Simulation summary

Q: What does r2SCAN+rVV10 give for Ga4GeSb2Te [I-42m]?
A: The lattice thermal conductivity along a at 300 K by the Boltzmann equation in r2SCAN is 14.02 W/(m K), the lattice thermal conductivity along b at 300 K by the Boltzmann equation in r2SCAN is 14.02 W/(m K), the lattice thermal conductivity along c at 300 K by the Boltzmann equation in r2SCAN is 12.33 W/(m K), the free path beyond which half of the heat is carried at 300 K by the Boltzmann equation in r2SCAN is 125.4 nm, the mean lattice thermal conductivity with one isotope of each element at 300 K by the Boltzmann equation in r2SCAN is 13.75 W/(m K) and the share of the heat-carrying phonons' scattering that is by four-phonon collisions at 300 K by the Boltzmann equation in r2SCAN is 11.0 %.

Task: estimate the r²SCAN result for Zn₂GeSiP₄ [No. 82].
Answer: lattice thermal conductivity along a at 300 K by the Boltzmann equation in r2SCAN 31.05 W/(m K), lattice thermal conductivity along b at 300 K by the Boltzmann equation in r2SCAN 31.05 W/(m K), lattice thermal conductivity along c at 300 K by the Boltzmann equation in r2SCAN 30.01 W/(m K), free path beyond which half of the heat is carried at 300 K by the Boltzmann equation in r2SCAN 621.9 nm, mean lattice thermal conductivity with one isotope of each element at 300 K by the Boltzmann equation in r2SCAN 31.92 W/(m K) and share of the heat-carrying phonons' scattering that is by four-phonon collisions at 300 K by the Boltzmann equation in r2SCAN 6.0 %

Task: estimate the r2SCAN+rVV10 result for Sb2Te3 [R-3m].
Answer: lattice thermal conductivity along a at 300 K by the Boltzmann equation in r2SCAN 2.05 W/(m K), lattice thermal conductivity along b at 300 K by the Boltzmann equation in r2SCAN 2.05 W/(m K), lattice thermal conductivity along c at 300 K by the Boltzmann equation in r2SCAN 0.71 W/(m K), free path beyond which half of the heat is carried at 300 K by the Boltzmann equation in r2SCAN 15.0 nm, mean lattice thermal conductivity with one isotope of each element at 300 K by the Boltzmann equation in r2SCAN 1.61 W/(m K) and share of the heat-carrying phonons' scattering that is by four-phonon collisions at 300 K by the Boltzmann equation in r2SCAN 9.0 %
As measured, it has a thermal conductivity of 4 W/(m K) (in the basal plane, bulk, approximate) and a thermal conductivity of 1 W/(m K) (along c, bulk, approximate).

Q: What does r²SCAN give for wadsleyite (magnesium orthosilicate) [No. 74]?
A: The lattice thermal conductivity along a at 300 K by the Boltzmann equation in r2SCAN is 24.45 W/(m K), the lattice thermal conductivity along b at 300 K by the Boltzmann equation in r2SCAN is 18.58 W/(m K), the lattice thermal conductivity along c at 300 K by the Boltzmann equation in r2SCAN is 17.80 W/(m K), the free path beyond which half of the heat is carried at 300 K by the Boltzmann equation in r2SCAN is 67.6 nm, the mean lattice thermal conductivity with one isotope of each element at 300 K by the Boltzmann equation in r2SCAN is 20.68 W/(m K) and the share of the heat-carrying phonons' scattering that is by four-phonon collisions at 300 K by the Boltzmann equation in r2SCAN is 3.3 %.
Experimentally, Mg2SiO4 (forsterite, Pnma) has a thermal conductivity of 5.03 W/(m K) (293 K) and a thermal conductivity of 3.3 W/(m K) (ceramic).

Q: What does r²SCAN give for Cu2GaAlSe2S2 [C2]?
A: The lattice thermal conductivity along a at 300 K by the Boltzmann equation in r2SCAN is 6.08 W/(m K), the lattice thermal conductivity along b at 300 K by the Boltzmann equation in r2SCAN is 6.21 W/(m K), the lattice thermal conductivity along c at 300 K by the Boltzmann equation in r2SCAN is 6.79 W/(m K), the free path beyond which half of the heat is carried at 300 K by the Boltzmann equation in r2SCAN is 166.7 nm, the mean lattice thermal conductivity with one isotope of each element at 300 K by the Boltzmann equation in r2SCAN is 6.41 W/(m K) and the share of the heat-carrying phonons' scattering that is by four-phonon collisions at 300 K by the Boltzmann equation in r2SCAN is 13.2 %.

Q: What does r²SCAN give for wurtzite-stannite CZGS?
A: The lattice thermal conductivity along a at 300 K by the Boltzmann equation in r2SCAN is 8.85 W/(m K), the lattice thermal conductivity along b at 300 K by the Boltzmann equation in r2SCAN is 7.66 W/(m K), the lattice thermal conductivity along c at 300 K by the Boltzmann equation in r2SCAN is 9.23 W/(m K), the free path beyond which half of the heat is carried at 300 K by the Boltzmann equation in r2SCAN is 175.6 nm, the mean lattice thermal conductivity with one isotope of each element at 300 K by the Boltzmann equation in r2SCAN is 8.67 W/(m K) and the share of the heat-carrying phonons' scattering that is by four-phonon collisions at 300 K by the Boltzmann equation in r2SCAN is 13.0 %.

Task: estimate the r²SCAN result for double perovskite La₂MgPtO₆.
Answer: lattice thermal conductivity along a at 300 K by the Boltzmann equation in r2SCAN 5.42 W/(m K), lattice thermal conductivity along b at 300 K by the Boltzmann equation in r2SCAN 4.27 W/(m K), lattice thermal conductivity along c at 300 K by the Boltzmann equation in r2SCAN 5.49 W/(m K), free path beyond which half of the heat is carried at 300 K by the Boltzmann equation in r2SCAN 55.7 nm, mean lattice thermal conductivity with one isotope of each element at 300 K by the Boltzmann equation in r2SCAN 5.02 W/(m K) and share of the heat-carrying phonons' scattering that is by four-phonon collisions at 300 K by the Boltzmann equation in r2SCAN 5.8 %

Task: estimate the r2SCAN+rVV10 result for CuGa2AsTe2 [I-4m2].
Answer: lattice thermal conductivity along a at 300 K by the Boltzmann equation in r2SCAN 15.93 W/(m K), lattice thermal conductivity along b at 300 K by the Boltzmann equation in r2SCAN 15.93 W/(m K), lattice thermal conductivity along c at 300 K by the Boltzmann equation in r2SCAN 9.78 W/(m K), free path beyond which half of the heat is carried at 300 K by the Boltzmann equation in r2SCAN 108.9 nm, mean lattice thermal conductivity with one isotope of each element at 300 K by the Boltzmann equation in r2SCAN 14.27 W/(m K) and share of the heat-carrying phonons' scattering that is by four-phonon collisions at 300 K by the Boltzmann equation in r2SCAN 14.4 %